Within DFT-r2SCAN, BaZn2Si2O7 [Cmcm] (at 300 K) is found to have a lattice thermal conductivity κL of 2.8 W/m·K, a kL (no isotope scattering) of 2.8 W/m·K, a polycrystalline lattice thermal conductivity (100 nm grain size) of 2.0 W/m·K, a lattice thermal diffusivity αL of 1.3 mm²/s, a ρc_v of 2.09 MJ/(m³ K) and a heat-capacity-weighted anharmonic linewidth-to-frequency ratio in percent of 2.3.